Relaxed structures from a DFT study of these cases:
- a 2-atom Bi cluster on monolayer MoTe2
- a single Bi adatom on monolayer MoTe2
- a 3-atom Bi cluster on monolayer MoTe2
- a 4-atom Bi cluster on monolayer MoTe2
- a 5-atom Bi cluster on monolayer MoTe2
- a 6-atom Bi cluster on monolayer MoTe2

They can include metastable forms and reference structures, such as a clean host or a free molecule. Learned potentials proposed many of the starting structures, and made any amorphous part.

A slab (Bi3Mo16Te32, net moment 1 μB), relaxed in rev-vdW-DF2:
51
Lattice="14.1524 0 0 7.0762 12.2564 0 0 0 22.0907" pbc="T T F"
Te 1.771 1.021 1.979
Te 5.305 1.02 1.992
Te 8.842 1.022 1.982
Te 12.382 1.025 1.972
Te 3.538 4.083 1.976
Te 7.074 4.088 1.981
Te 10.614 4.085 1.977
Te 14.155 4.086 1.98
Te 8.851 7.148 1.967
Te 5.308 7.156 1.99
Te 12.386 7.152 1.979
Te 15.921 7.153 1.979
Te 7.07 10.207 2.009
Te 10.614 10.211 1.986
Te 14.153 10.214 1.984
Te 17.692 10.211 1.986
Mo 10.619 0.005 3.784
Mo 14.147 0.025 3.789
Mo 1.773 3.062 3.79
Mo 5.302 3.07 3.794
Mo 8.845 3.067 3.79
Mo 12.383 3.064 3.787
Mo 7.095 6.135 3.784
Mo 10.616 6.128 3.783
Mo 14.153 6.129 3.788
Mo 17.682 6.12 3.784
Mo 8.861 9.166 3.796
Mo 12.386 9.192 3.795
Mo 15.921 9.193 3.795
Mo 19.437 9.19 3.818
Mo 10.607 12.253 3.798
Mo 14.155 12.253 3.796
Te 1.768 1.028 5.607
Te 5.307 1.023 5.601
Te 8.849 1.026 5.6
Te 12.379 1.032 5.607
Te 3.534 4.087 5.606
Te 7.077 4.093 5.601
Te 10.617 4.088 5.597
Te 14.152 4.087 5.597
Te 5.307 7.126 5.604
Te 8.852 7.133 5.616
Te 12.384 7.145 5.599
Te 15.922 7.146 5.606
Te 7.083 10.223 5.572
Te 10.619 10.208 5.608
Te 14.152 10.212 5.609
Te 17.671 10.224 5.616
Bi 18.248 8.6 8.92
Bi 6.532 10.146 8.905
Bi 6.756 7.23 8.991

A slab (Bi3Mo16Te32, net moment 1 μB), relaxed in PBEsol:
51
Lattice="13.9651 0 0 6.9826 12.0942 0 0 0 21.7983" pbc="T T F"
Te 1.744 0.995 1.929
Te 5.242 0.994 1.923
Te 8.726 1.006 1.948
Te 12.22 1.006 1.946
Te 6.995 4.036 1.928
Te 10.472 4.032 1.937
Te 13.954 4.032 1.921
Te 5.25 7.068 1.93
Te 8.731 7.056 1.945
Te 12.221 7.057 1.945
Te 15.693 7.067 1.914
Te 6.985 10.075 1.946
Te 13.964 10.08 1.943
Te 17.458 10.077 1.941
Te 3.489 4.022 1.965
Te 10.469 10.081 1.959
Mo 0.008 0 3.744
Mo 3.495 0.02 3.75
Mo 6.973 -0.001 3.748
Mo 5.283 2.988 3.732
Mo 8.73 3.028 3.744
Mo 12.22 3.033 3.74
Mo 15.659 2.997 3.736
Mo 6.987 6.049 3.747
Mo 10.478 6.042 3.742
Mo 13.976 6.04 3.741
Mo 17.435 6.097 3.711
Mo 5.239 9.072 3.749
Mo 12.226 9.071 3.75
Mo 15.71 9.065 3.743
Mo 17.457 12.089 3.747
Mo 8.72 9.064 3.757
Te 3.493 4.043 5.419
Te 8.729 1.008 5.546
Te 12.22 1.011 5.544
Te 10.477 4.03 5.549
Te 5.243 7.062 5.538
Te 12.225 7.05 5.547
Te 10.476 10.084 5.548
Te 1.74 1.003 5.562
Te 5.242 1.009 5.569
Te 6.99 4.028 5.559
Te 13.956 4.034 5.559
Te 8.729 7.047 5.564
Te 15.705 7.059 5.558
Te 6.975 10.081 5.561
Te 13.969 10.078 5.552
Te 17.455 10.075 5.556
Bi 3.314 3.842 8.307
Bi 6.317 7.824 8.378
Bi 4.933 5.749 9.68

A slab (Bi3Mo16Te32, net moment 1 μB), relaxed in rev-vdW-DF2:
51
Lattice="14.1524 0 0 7.0762 12.2564 0 0 0 22.0907" pbc="T T F"
Te 1.767 1.009 1.973
Te 5.312 1.008 1.97
Te 8.844 1.02 1.993
Te 12.384 1.02 1.99
Te 3.536 4.077 2.008
Te 7.088 4.088 1.973
Te 10.613 4.086 1.982
Te 14.141 4.086 1.969
Te 8.85 7.15 1.985
Te 5.317 7.161 1.973
Te 12.386 7.151 1.99
Te 15.905 7.161 1.961
Te 7.078 10.212 1.986
Te 10.612 10.216 2
Te 14.151 10.215 1.988
Te 17.69 10.214 1.986
Mo 0.007 -0.001 3.793
Mo 3.541 0.019 3.8
Mo 5.352 3.029 3.784
Mo 15.872 3.038 3.788
Mo 8.848 3.069 3.795
Mo 12.382 3.073 3.792
Mo 7.081 6.129 3.793
Mo 10.619 6.123 3.792
Mo 14.163 6.122 3.793
Mo 17.67 6.176 3.765
Mo 5.31 9.195 3.796
Mo 8.839 9.186 3.801
Mo 12.389 9.193 3.801
Mo 15.919 9.189 3.794
Mo 14.144 12.254 3.799
Mo 17.691 12.253 3.798
Te 3.539 4.095 5.485
Te 1.762 1.015 5.617
Te 5.312 1.02 5.624
Te 8.846 1.021 5.605
Te 12.384 1.024 5.602
Te 7.085 4.083 5.614
Te 10.616 4.085 5.608
Te 14.142 4.087 5.615
Te 8.847 7.143 5.614
Te 12.388 7.146 5.605
Te 5.316 7.158 5.589
Te 15.915 7.156 5.615
Te 7.071 10.216 5.612
Te 10.613 10.217 5.605
Te 14.155 10.213 5.611
Te 17.69 10.211 5.612
Bi 3.333 3.887 8.418
Bi 6.316 7.918 8.519
Bi 4.936 5.815 9.836

A slab (Bi4Mo16Te32), relaxed in r2SCAN+rVV10:
52
Lattice="14.1584 0 0 7.0792 12.2615 0 0 0 22.1" pbc="T T F"
Te 1.77 1.022 1.995
Te 5.313 1.019 2.001
Te 8.845 1.021 2.001
Te 12.393 1.019 1.99
Te 3.539 4.092 2.001
Te 7.084 4.089 2.004
Te 10.616 4.088 1.998
Te 14.161 4.091 1.998
Te 5.306 7.15 2
Te 8.849 7.15 1.998
Te 12.388 7.152 2.008
Te 15.93 7.152 2.012
Te 7.079 10.223 1.99
Te 10.623 10.218 1.998
Te 14.159 10.22 2.011
Te 17.692 10.214 1.995
Mo -0.001 -0.001 3.79
Mo 3.538 -0.001 3.791
Mo 7.079 0.004 3.805
Mo 5.304 3.062 3.791
Mo 8.857 3.059 3.795
Mo 12.392 3.059 3.784
Mo 15.926 3.065 3.79
Mo 3.542 6.129 3.805
Mo 7.078 6.141 3.793
Mo 10.615 6.128 3.797
Mo 14.157 6.128 3.801
Mo 5.311 9.202 3.783
Mo 8.845 9.203 3.785
Mo 12.385 9.196 3.801
Mo 15.929 9.197 3.804
Mo 17.704 12.26 3.782
Te 1.768 1.021 5.585
Te 5.302 1.024 5.593
Te 8.861 1.016 5.594
Te 12.389 1.02 5.584
Te 3.538 4.079 5.593
Te 7.076 4.087 5.571
Te 10.627 4.081 5.586
Te 14.156 4.079 5.588
Te 5.312 7.166 5.594
Te 8.847 7.162 5.586
Te 12.385 7.151 5.595
Te 15.928 7.151 5.597
Te 7.078 10.219 5.585
Te 10.611 10.22 5.588
Te 14.157 10.219 5.597
Te 17.706 10.223 5.586
Bi 7.068 2.334 8.849
Bi 5.554 4.954 8.849
Bi 9.563 3.818 9.223
Bi 8.086 6.374 9.223

A slab (Bi4Mo16Te32), relaxed in r2SCAN+rVV10:
52
Lattice="14.1584 0 0 7.0792 12.2615 0 0 0 22.1" pbc="T T F"
Te 1.782 1.015 2.013
Te 5.304 1.019 2.002
Te 8.852 1.026 2
Te 12.389 1.024 2.002
Te 3.538 4.087 1.996
Te 7.084 4.087 2
Te 10.621 4.089 2.011
Te 14.158 4.087 2.001
Te 5.31 7.146 1.991
Te 15.923 7.15 1.997
Te 8.851 7.152 2.002
Te 12.388 7.152 2.001
Te 7.075 10.215 1.982
Te 10.618 10.232 2.013
Te 14.158 10.217 1.996
Te 17.692 10.222 1.991
Mo 3.553 0.008 3.82
Mo 7.083 -0.001 3.789
Mo 10.617 -0.001 3.793
Mo 5.311 3.069 3.789
Mo 8.848 3.065 3.8
Mo 12.395 3.066 3.802
Mo 15.928 3.074 3.793
Mo 3.539 6.132 3.788
Mo 7.078 6.13 3.793
Mo 10.622 6.136 3.802
Mo 14.155 6.129 3.797
Mo 8.829 9.2 3.787
Mo 12.396 9.192 3.793
Mo 15.929 9.195 3.788
Mo 19.463 9.194 3.778
Mo 7.073 12.243 3.787
Te 1.757 1.027 5.58
Te 5.335 1.036 5.599
Te 8.849 1.017 5.59
Te 12.391 1.014 5.59
Te 3.542 4.093 5.588
Te 7.075 4.089 5.59
Te 10.62 4.088 5.593
Te 14.162 4.089 5.598
Te 5.305 7.157 5.582
Te 8.844 7.158 5.59
Te 12.392 7.155 5.598
Te 15.93 7.153 5.585
Te 7.06 10.207 5.588
Te 10.617 10.204 5.58
Te 14.165 10.218 5.588
Te 17.7 10.212 5.582
Bi 3.072 1.413 8.959
Bi 11.605 11.147 8.958
Bi 9.045 9.677 9.409
Bi 7.594 12.2 9.41

A slab (Bi4Mo16Te32), relaxed in r2SCAN+rVV10:
52
Lattice="14.1584 0 0 7.0792 12.2615 0 0 0 22.1" pbc="T T F"
Te 1.771 1.022 2
Te 5.31 1.022 2.006
Te 8.852 1.02 2.006
Te 12.389 1.022 2.002
Te 3.541 4.087 2.004
Te 7.079 4.086 2.006
Te 10.615 4.087 1.995
Te 14.161 4.088 1.995
Te 5.309 7.152 1.999
Te 8.845 7.152 1.997
Te 12.389 7.152 1.995
Te 15.929 7.15 1.995
Te 7.077 10.219 2.004
Te 10.618 10.221 1.996
Te 14.157 10.221 1.995
Te 17.699 10.217 2.003
Mo 0.004 0.007 3.796
Mo 3.538 0.001 3.796
Mo 5.31 3.065 3.8
Mo 8.852 3.066 3.798
Mo 12.389 3.075 3.786
Mo 15.926 3.065 3.794
Mo 7.076 6.132 3.797
Mo 10.619 6.13 3.788
Mo 14.159 6.131 3.79
Mo 17.698 6.134 3.795
Mo 5.306 9.189 3.797
Mo 8.853 9.194 3.79
Mo 12.39 9.196 3.788
Mo 15.921 9.192 3.787
Mo 14.16 12.259 3.798
Mo 17.701 12.26 3.801
Te 1.772 1.025 5.598
Te 5.309 1.019 5.592
Te 8.851 1.02 5.594
Te 12.393 1.035 5.585
Te 3.537 4.089 5.59
Te 7.081 4.088 5.593
Te 10.622 4.092 5.588
Te 14.157 4.091 5.587
Te 5.308 7.149 5.599
Te 8.852 7.152 5.586
Te 12.389 7.152 5.583
Te 15.925 7.152 5.588
Te 7.081 10.217 5.578
Te 10.621 10.215 5.586
Te 14.157 10.213 5.587
Te 17.689 10.208 5.586
Bi 19.275 11.356 8.827
Bi 8.572 9.392 8.895
Bi 5.829 8.616 9.611
Bi 7.844 12.163 9.559

A slab (Bi4Mo16Te32), relaxed in r2SCAN+rVV10:
52
Lattice="14.1584 0 0 7.0792 12.2615 0 0 0 22.1" pbc="T T F"
Te 1.771 1.022 1.999
Te 5.31 1.023 2.006
Te 8.852 1.02 2.006
Te 12.39 1.022 2.002
Te 3.541 4.087 2.005
Te 7.079 4.086 2.005
Te 10.616 4.087 1.995
Te 14.162 4.087 1.996
Te 15.929 7.149 1.995
Te 5.309 7.152 2.001
Te 8.846 7.15 1.996
Te 12.389 7.153 1.994
Te 7.076 10.219 2.003
Te 10.618 10.222 1.996
Te 14.156 10.221 1.994
Te 17.7 10.217 2.003
Mo 0.004 0.007 3.796
Mo 3.536 0.002 3.797
Mo 1.768 3.064 3.795
Mo 5.311 3.065 3.8
Mo 8.852 3.066 3.797
Mo 12.389 3.073 3.787
Mo 7.077 6.131 3.796
Mo 10.621 6.13 3.788
Mo 14.159 6.131 3.79
Mo 17.697 6.133 3.796
Mo 5.307 9.19 3.799
Mo 8.853 9.194 3.788
Mo 12.39 9.196 3.788
Mo 15.92 9.191 3.786
Mo 14.159 12.259 3.798
Mo 17.702 12.26 3.8
Te 1.771 1.024 5.6
Te 5.309 1.02 5.593
Te 8.851 1.021 5.593
Te 12.393 1.034 5.586
Te 3.537 4.088 5.591
Te 7.081 4.088 5.593
Te 10.622 4.091 5.587
Te 14.157 4.09 5.588
Te 5.308 7.148 5.598
Te 8.853 7.152 5.583
Te 12.389 7.153 5.585
Te 15.924 7.152 5.588
Te 7.083 10.219 5.58
Te 10.62 10.215 5.585
Te 14.156 10.213 5.588
Te 17.688 10.209 5.584
Bi 19.282 11.29 8.834
Bi 8.559 9.29 8.913
Bi 5.789 8.512 9.52
Bi 7.827 12.015 9.722

A slab (Bi4Mo16Te32), relaxed in r2SCAN+rVV10:
52
Lattice="14.1584 0 0 7.0792 12.2615 0 0 0 22.1" pbc="T T F"
Te 1.766 1.024 1.997
Te 5.313 1.024 1.997
Te 8.849 1.022 2.005
Te 12.388 1.022 2.006
Te 3.54 4.088 2.001
Te 7.081 4.086 2.001
Te 10.619 4.087 2.005
Te 14.157 4.086 2.001
Te 8.849 7.149 1.997
Te 12.389 7.149 1.998
Te 5.309 7.152 2.001
Te 15.929 7.152 2.001
Te 7.076 10.22 1.997
Te 10.619 10.218 1.994
Te 14.162 10.22 1.997
Te 17.698 10.22 2.001
Mo 0.002 -0.001 3.797
Mo 3.539 0.007 3.786
Mo 10.619 -0.001 3.799
Mo 1.769 3.066 3.794
Mo 5.311 3.066 3.794
Mo 8.848 3.066 3.799
Mo 12.39 3.066 3.799
Mo 3.54 6.131 3.796
Mo 7.079 6.13 3.794
Mo 10.618 6.133 3.797
Mo 14.159 6.129 3.794
Mo 5.308 9.197 3.794
Mo 8.843 9.193 3.786
Mo 12.395 9.193 3.786
Mo 15.929 9.197 3.794
Mo 14.157 12.26 3.797
Te 1.773 1.022 5.59
Te 5.306 1.023 5.589
Te 8.848 1.021 5.592
Te 12.39 1.021 5.592
Te 3.54 4.086 5.589
Te 7.078 4.088 5.591
Te 10.619 4.089 5.592
Te 14.16 4.088 5.591
Te 5.31 7.153 5.589
Te 8.847 7.155 5.59
Te 12.391 7.155 5.589
Te 15.928 7.153 5.589
Te 7.08 10.215 5.589
Te 10.619 10.218 5.562
Te 14.158 10.215 5.59
Te 17.698 10.216 5.591
Bi 12.101 9.342 9.185
Bi 9.124 9.372 9.187
Bi 10.638 11.935 9.19
Bi 10.623 10.213 11.632

A slab (Bi4Mo16Te32), relaxed in r2SCAN+rVV10:
52
Lattice="14.1584 0 0 7.0792 12.2615 0 0 0 22.1" pbc="T T F"
Te 1.768 1.023 2
Te 5.305 1.024 1.999
Te 8.849 1.022 1.995
Te 12.391 1.024 1.996
Te 3.54 4.088 2.005
Te 7.076 4.089 1.996
Te 10.623 4.09 2
Te 14.159 4.087 2.005
Te 5.309 7.151 1.999
Te 8.849 7.152 2
Te 12.39 7.153 2
Te 15.928 7.152 2.005
Te 7.079 10.219 2
Te 10.62 10.218 2
Te 14.159 10.214 1.996
Te 17.699 10.213 2
Mo 3.535 -0.001 3.793
Mo 10.625 -0.001 3.787
Mo 14.157 0.002 3.794
Mo 1.77 3.064 3.798
Mo 5.313 3.068 3.796
Mo 8.846 3.071 3.787
Mo 12.389 3.061 3.797
Mo 3.541 6.132 3.798
Mo 7.078 6.129 3.794
Mo 10.62 6.134 3.794
Mo 14.157 6.131 3.798
Mo 5.312 9.192 3.794
Mo 8.849 9.196 3.793
Mo 12.391 9.197 3.794
Mo 15.925 9.198 3.797
Mo 14.155 12.256 3.787
Te 1.768 1.02 5.591
Te 5.309 1.019 5.585
Te 8.849 1.022 5.567
Te 12.386 1.018 5.594
Te 3.541 4.087 5.591
Te 7.083 4.087 5.594
Te 10.616 4.088 5.585
Te 14.158 4.086 5.592
Te 5.311 7.152 5.592
Te 8.848 7.154 5.588
Te 12.389 7.155 5.591
Te 15.928 7.154 5.592
Te 7.08 10.218 5.588
Te 10.619 10.217 5.588
Te 14.157 10.222 5.594
Te 17.701 10.219 5.586
Bi 7.131 0.896 9.182
Bi 9.593 2.568 9.21
Bi 16.891 11.861 9.21
Bi 8.819 1.02 11.648

A slab (Bi4Mo16Te32), relaxed in PBEsol:
52
Lattice="13.9651 0 0 6.9826 12.0942 0 0 0 21.7983" pbc="T T F"
Te 1.744 1.006 1.94
Te 5.235 1.008 1.945
Te 8.734 1.005 1.944
Te 12.227 1.004 1.949
Te 3.491 4.031 1.946
Te 6.982 4.033 1.945
Te 10.47 4.03 1.929
Te 13.969 4.03 1.929
Te 5.238 7.056 1.938
Te 8.722 7.055 1.935
Te 12.218 7.055 1.927
Te 15.713 7.053 1.929
Te 10.471 10.085 1.935
Te 13.964 10.083 1.928
Te 17.462 10.075 1.946
Te 6.977 10.082 1.954
Mo 3.485 0.003 3.747
Mo 5.238 3.022 3.747
Mo 8.733 3.024 3.743
Mo 12.22 3.038 3.731
Mo 15.704 3.02 3.742
Mo 10.475 6.046 3.731
Mo 13.966 6.047 3.731
Mo 6.976 6.051 3.747
Mo 17.457 6.054 3.741
Mo 8.734 9.067 3.737
Mo 12.222 9.07 3.73
Mo 15.7 9.064 3.731
Mo 13.967 12.09 3.743
Mo 0.011 0.009 3.759
Mo 5.233 9.056 3.755
Mo 17.461 12.091 3.751
Te 5.239 1.006 5.548
Te 8.73 1.007 5.55
Te 12.222 1.026 5.545
Te 3.487 4.035 5.543
Te 6.985 4.031 5.548
Te 10.477 4.038 5.541
Te 13.963 4.04 5.542
Te 8.735 7.055 5.541
Te 12.221 7.054 5.534
Te 15.703 7.053 5.541
Te 10.478 10.073 5.54
Te 13.962 10.072 5.541
Te 17.444 10.067 5.544
Te 1.753 1.016 5.571
Te 5.233 7.046 5.569
Te 6.986 10.073 5.55
Bi 8.434 9.265 8.598
Bi 19.017 11.207 8.561
Bi 7.751 12.015 9.34
Bi 5.748 8.518 9.473

A slab (Bi4Mo16Te32), relaxed in rev-vdW-DF2:
52
Lattice="14.1524 0 0 7.0762 12.2564 0 0 0 22.0907" pbc="T T F"
Te 1.77 1.022 1.982
Te 5.307 1.022 1.989
Te 8.849 1.019 1.989
Te 12.386 1.02 1.988
Te 3.539 4.085 1.989
Te 7.076 4.085 1.989
Te 10.61 4.085 1.976
Te 14.156 4.086 1.976
Te 5.307 7.149 1.982
Te 8.841 7.149 1.979
Te 12.383 7.149 1.975
Te 15.923 7.146 1.976
Te 7.073 10.215 1.99
Te 10.613 10.218 1.979
Te 14.151 10.218 1.975
Te 17.693 10.212 1.987
Mo 0.007 0.008 3.799
Mo 3.535 0.002 3.795
Mo 5.308 3.064 3.799
Mo 8.849 3.064 3.796
Mo 12.384 3.075 3.783
Mo 15.917 3.063 3.793
Mo 7.072 6.13 3.795
Mo 10.616 6.127 3.784
Mo 14.153 6.128 3.786
Mo 17.69 6.132 3.793
Mo 5.303 9.182 3.798
Mo 8.85 9.19 3.787
Mo 12.386 9.192 3.784
Mo 15.912 9.186 3.783
Mo 14.154 12.253 3.796
Mo 17.694 12.254 3.8
Te 1.773 1.026 5.617
Te 5.308 1.019 5.607
Te 8.847 1.02 5.608
Te 12.388 1.036 5.599
Te 3.534 4.088 5.604
Te 7.078 4.087 5.607
Te 10.618 4.091 5.601
Te 14.15 4.091 5.601
Te 5.305 7.143 5.617
Te 8.85 7.149 5.597
Te 12.384 7.149 5.595
Te 15.916 7.149 5.601
Te 7.078 10.213 5.598
Te 10.618 10.21 5.597
Te 14.15 10.208 5.601
Te 17.68 10.203 5.598
Bi 8.549 9.388 8.807
Bi 19.245 11.364 8.761
Bi 7.829 12.162 9.526
Bi 5.804 8.615 9.571

A slab (Bi4Mo16Te32), relaxed in PBEsol:
52
Lattice="13.9651 0 0 6.9826 12.0942 0 0 0 21.7983" pbc="T T F"
Te 1.742 1.009 1.937
Te 5.24 1.009 1.937
Te 8.728 1.008 1.944
Te 12.22 1.008 1.944
Te 3.491 4.031 1.938
Te 6.985 4.03 1.938
Te 10.474 4.032 1.944
Te 13.963 4.03 1.938
Te 5.237 7.055 1.938
Te 8.729 7.052 1.937
Te 12.219 7.052 1.937
Te 15.711 7.055 1.938
Te 6.98 10.081 1.937
Te 10.474 10.079 1.937
Te 13.968 10.081 1.937
Te 17.456 10.081 1.938
Mo 0.003 -0.001 3.746
Mo 3.491 0.006 3.737
Mo 5.238 3.025 3.741
Mo 8.727 3.024 3.746
Mo 12.221 3.024 3.746
Mo 15.71 3.025 3.741
Mo 3.491 6.047 3.741
Mo 6.982 6.046 3.741
Mo 10.474 6.05 3.746
Mo 13.966 6.046 3.741
Mo 8.723 9.067 3.737
Mo 12.225 9.068 3.737
Mo 15.712 9.071 3.741
Mo 19.201 9.071 3.741
Mo 13.963 12.093 3.746
Mo 17.456 12.093 3.746
Te 1.75 1.01 5.548
Te 5.233 1.01 5.548
Te 8.727 1.008 5.548
Te 12.22 1.007 5.548
Te 3.491 4.032 5.543
Te 6.981 4.033 5.547
Te 10.474 4.032 5.548
Te 13.967 4.032 5.547
Te 5.237 7.055 5.543
Te 8.724 7.057 5.548
Te 12.223 7.057 5.548
Te 15.711 7.055 5.543
Te 6.982 10.074 5.548
Te 10.474 10.079 5.527
Te 13.965 10.074 5.548
Te 17.456 10.076 5.547
Bi 8.98 9.234 9.028
Bi 11.953 9.205 9.027
Bi 10.492 11.794 9.03
Bi 10.476 10.075 11.473

A slab (Bi4Mo16Te32), relaxed in rev-vdW-DF2:
52
Lattice="14.1524 0 0 7.0762 12.2564 0 0 0 22.0907" pbc="T T F"
Te 1.765 1.023 1.98
Te 5.311 1.023 1.98
Te 8.845 1.021 1.989
Te 12.383 1.021 1.989
Te 3.538 4.086 1.984
Te 7.078 4.085 1.983
Te 10.614 4.085 1.989
Te 14.151 4.085 1.984
Te 5.307 7.149 1.984
Te 8.845 7.146 1.98
Te 12.383 7.146 1.98
Te 15.922 7.149 1.984
Te 7.073 10.216 1.98
Te 10.614 10.213 1.977
Te 14.156 10.216 1.98
Te 17.691 10.216 1.983
Mo 0.002 -0.001 3.795
Mo 3.538 0.007 3.784
Mo 5.308 3.065 3.792
Mo 8.844 3.065 3.797
Mo 12.384 3.065 3.797
Mo 15.92 3.065 3.792
Mo 3.538 6.128 3.794
Mo 7.076 6.127 3.792
Mo 10.614 6.13 3.795
Mo 14.153 6.127 3.792
Mo 8.839 9.189 3.785
Mo 12.389 9.189 3.784
Mo 15.923 9.193 3.792
Mo 19.458 9.193 3.792
Mo 14.151 12.255 3.795
Mo 17.69 12.255 3.797
Te 1.772 1.022 5.603
Te 5.304 1.022 5.603
Te 8.844 1.021 5.606
Te 12.385 1.02 5.606
Te 3.538 4.085 5.602
Te 7.074 4.087 5.605
Te 10.614 4.087 5.606
Te 14.154 4.087 5.605
Te 5.308 7.15 5.602
Te 8.843 7.152 5.603
Te 12.386 7.152 5.603
Te 15.921 7.15 5.602
Te 7.077 10.21 5.603
Te 10.614 10.214 5.577
Te 14.152 10.21 5.603
Te 17.691 10.211 5.605
Bi 12.109 9.33 9.182
Bi 9.105 9.359 9.184
Bi 10.632 11.947 9.186
Bi 10.617 10.21 11.649

A slab (Bi5Mo16Te32, net moment 1 μB), relaxed in r2SCAN+rVV10:
53
Lattice="14.1584 0 0 7.0792 12.2615 0 0 0 22.1" pbc="T T F"
Te 1.773 1.016 1.997
Te 5.308 1.023 2
Te 8.846 1.023 2.002
Te 12.386 1.017 1.992
Te 3.546 4.087 1.996
Te 7.079 4.089 2.003
Te 10.613 4.093 1.998
Te 14.16 4.086 1.993
Te 5.314 7.153 2.006
Te 8.853 7.151 2.012
Te 12.381 7.155 2
Te 15.931 7.157 1.993
Te 7.08 10.215 2.005
Te 10.615 10.22 2.002
Te 14.156 10.221 2.003
Te 17.7 10.216 1.993
Mo 3.542 -0.001 3.797
Mo 7.074 0.004 3.797
Mo 14.157 0.002 3.791
Mo 1.779 3.06 3.786
Mo 5.311 3.063 3.797
Mo 8.846 3.068 3.795
Mo 12.382 3.062 3.783
Mo 7.082 6.127 3.803
Mo 10.623 6.127 3.806
Mo 14.159 6.137 3.784
Mo 17.695 6.129 3.79
Mo 8.852 9.198 3.803
Mo 12.382 9.2 3.794
Mo 15.934 9.2 3.79
Mo 19.463 9.199 3.799
Mo 17.697 12.255 3.789
Te 14.158 4.087 5.549
Te 1.773 1.022 5.594
Te 5.306 1.024 5.596
Te 8.85 1.021 5.586
Te 12.387 1.023 5.58
Te 3.54 4.083 5.593
Te 7.08 4.084 5.596
Te 10.623 4.081 5.596
Te 5.306 7.151 5.589
Te 8.852 7.152 5.597
Te 12.396 7.155 5.596
Te 15.927 7.153 5.58
Te 7.078 10.222 5.59
Te 10.62 10.221 5.597
Te 14.158 10.218 5.585
Te 17.696 10.22 5.595
Bi 12.461 5.079 8.924
Bi 13.218 2.167 9.042
Bi 15.367 5.859 9.03
Bi 1.963 2.948 9.088
Bi 14.236 4.049 11.286

A slab (Bi5Mo16Te32, net moment 1 μB), relaxed in r2SCAN+rVV10:
53
Lattice="14.1584 0 0 7.0792 12.2615 0 0 0 22.1" pbc="T T F"
Te 1.767 1.024 1.993
Te 5.318 1.026 1.995
Te 8.84 1.027 1.997
Te 12.392 1.023 1.995
Te 3.55 4.093 1.995
Te 7.079 4.087 2.014
Te 10.607 4.091 1.992
Te 14.16 4.1 1.988
Te 5.307 7.152 2.011
Te 8.853 7.15 2.012
Te 12.386 7.154 2.007
Te 15.931 7.154 2.007
Te 7.077 10.2 1.974
Te 10.621 10.21 1.998
Te 14.16 10.221 2.013
Te 17.697 10.209 1.996
Mo 7.079 0.006 3.803
Mo 5.302 3.062 3.801
Mo 8.856 3.063 3.802
Mo 12.38 3.088 3.782
Mo 15.933 3.087 3.784
Mo 3.537 6.124 3.803
Mo 7.079 6.133 3.804
Mo 10.624 6.119 3.802
Mo 14.158 6.133 3.796
Mo 5.314 9.204 3.796
Mo 8.841 9.206 3.794
Mo 12.387 9.197 3.803
Mo 15.932 9.198 3.803
Mo 7.081 12.22 3.773
Mo 10.63 12.255 3.78
Mo 17.686 12.254 3.78
Te 1.772 1.019 5.545
Te 12.388 1.02 5.542
Te 5.299 1.02 5.6
Te 8.858 1.02 5.597
Te 3.537 4.083 5.603
Te 7.079 4.084 5.592
Te 10.62 4.082 5.605
Te 14.158 4.087 5.576
Te 5.307 7.157 5.593
Te 8.852 7.157 5.591
Te 12.388 7.152 5.598
Te 15.929 7.152 5.599
Te 7.079 10.211 5.601
Te 10.616 10.228 5.594
Te 14.16 10.221 5.594
Te 17.7 10.227 5.596
Bi 14.241 3.229 9.128
Bi 2.19 1.098 9.181
Bi 12.101 1.131 9.16
Bi 7.128 11.263 9.166
Bi 14.221 1.146 11.454

A slab (Bi5Mo16Te32, net moment 1 μB), relaxed in r2SCAN+rVV10:
53
Lattice="14.1584 0 0 7.0792 12.2615 0 0 0 22.1" pbc="T T F"
Te 1.767 1.015 1.999
Te 5.311 1.019 2.004
Te 8.853 1.021 2.012
Te 12.392 1.017 2.012
Te 3.545 4.083 1.982
Te 7.084 4.086 2.005
Te 10.617 4.086 2.005
Te 14.15 4.092 1.983
Te 5.315 7.156 1.996
Te 8.848 7.157 2.007
Te 12.383 7.155 1.993
Te 15.92 7.155 1.98
Te 7.084 10.216 2.006
Te 10.614 10.219 2.006
Te 14.159 10.223 1.999
Te 17.703 10.219 2.008
Mo 3.542 0.001 3.799
Mo 7.081 0 3.802
Mo 10.62 -0.001 3.807
Mo 5.309 3.066 3.793
Mo 8.851 3.065 3.804
Mo 12.397 3.073 3.793
Mo 15.921 3.078 3.77
Mo 7.08 6.128 3.798
Mo 10.622 6.131 3.793
Mo 14.155 6.132 3.783
Mo 17.684 6.13 3.768
Mo 5.315 9.196 3.798
Mo 8.847 9.197 3.808
Mo 12.392 9.194 3.789
Mo 15.924 9.185 3.787
Mo 7.082 12.255 3.804
Te 1.77 1.043 5.573
Te 5.308 1.025 5.596
Te 8.847 1.022 5.602
Te 12.396 1.028 5.593
Te 3.53 4.093 5.572
Te 7.075 4.086 5.597
Te 10.624 4.09 5.593
Te 14.164 4.096 5.584
Te 5.293 7.143 5.568
Te 8.854 7.146 5.597
Te 15.924 7.144 5.58
Te 12.392 7.152 5.587
Te 7.08 10.214 5.613
Te 10.628 10.216 5.593
Te 14.159 10.211 5.588
Te 17.695 10.206 5.585
Bi 8.877 11.785 8.915
Bi 6.292 7.834 9.008
Bi 13.208 0.257 9.114
Bi 18.681 10.057 9.106
Bi 8.958 8.922 9.299
